Calculations on RbAmPo$_2$ [R$\bar{3}$m] with HSE06 yield a calculated band gap E$_g$ of 0.0 eV.